Computed values

Compound & Case & Functional & Effective mass of electrons [m_0] \\
\hline
ordered W$_{0.5}$Mo$_{0.5}$O$_3$ & atomically thin sheet, uniaxial ε = +0.5% along the shortest lattice translation & PBE & 0.53 \\